First-principles data

PBE predicts that RhCo in P-6m2 (remark: doubtful) has a N(E) within ~0.2 eV of E_F of 1.139 states/eV per atom.

LDA gives rock-salt GaTe (at 4 GPa) a N(E) within ~0.2 eV of E_F of 0.343 states/eV per atom.

PBE predicts that Ta2PdS6 in C2/m (+3% uniaxial strain along [010], other dimensions held) has a N(E) within ~0.2 eV of E_F of 0.085 states/eV per atom.

PBEsol gives PbGe in P63mc (+0.75% biaxial strain in the (11-20) plane) a N(E) within ~0.2 eV of E_F of 0.181 states/eV per atom, a mean Fermi velocity ⟨v_F⟩ of 4.831 10⁵ m/s, a strain-induced change in total energy of 0.894 meV/atom and an average in-plane normal stress (+ tensile, − compressive) of 0.610 GPa.

PW91 gives a two-dimensional structure of HfSeTe (on the lattice of VSeTe) a N(E) within ~0.2 eV of E_F of 0.848 states/eV per atom.

optB88-vdW gives AlAg in C2/m (-1% biaxial strain in the (100) plane) a N(E) within ~0.2 eV of E_F of 0.358 states/eV per atom and a mean Fermi velocity ⟨v_F⟩ of 9.607 10⁵ m/s.

PBE+D3(BJ) predicts that In2S2Se in P-3m1 has a N(E) within ~0.2 eV of E_F of 0.340 states/eV per atom.

AM05 gives TaWMo2C4 in P-6m2 (+3% uniaxial strain along [1-100]) a N(E) within ~0.2 eV of E_F of 0.305 states/eV per atom.

WC predicts that InNaO in P4/mmm (+1% biaxial strain in the (001) plane) has a N(E) within ~0.2 eV of E_F of 0.223 states/eV per atom.

rev-vdW-DF2 predicts that MoReS4 in P-6m2 has a N(E) within ~0.2 eV of E_F of 0.591 states/eV per atom, a spin polarization around the Fermi energy of 8.93 % and a largest single-site spin moment (m_max) of 0.239 μB.

optB86b-vdW predicts that ScCu2PS2 in I4/mmm has a N(E) within ~0.2 eV of E_F of 0.739 states/eV per atom.

PBEsol gives ZnAl in Cm a N(E) within ~0.2 eV of E_F of 0.308 states/eV per atom.

AM05 predicts that Ag2Cu3NiSn2 in R3m (at 4.5 GPa) has a N(E) within ~0.2 eV of E_F of 0.333 states/eV per atom.

TPSS predicts that Au (at 8 GPa) has a N(E) within ~0.2 eV of E_F of 0.274 states/eV per atom, a mean Fermi velocity ⟨v_F⟩ of 13.73 10⁵ m/s, a direction-averaged Drude plasma frequency of 9.094 eV and a direction-averaged ρλ of 8.280 10⁻¹⁶ Ω m². Experimentally, Au (Fm-3m) at ambient pressure has a plasma energy of 9 eV.

PBE predicts that Cr2CN in P-6m2 has a N(E) within ~0.2 eV of E_F of 0.489 states/eV per atom.

PBEsol predicts that RuPd2Pt3Si3 in Amm2 (on the lattice of RuPd2Ni3Si3) has a N(E) within ~0.2 eV of E_F of 0.423 states/eV per atom.